Simulation summary

DFT (PBEsol) predicts that SiGeO4 (P1) (remark: doubtful) has an energy relative to the P21 ordering of -18.35 meV atom⁻¹.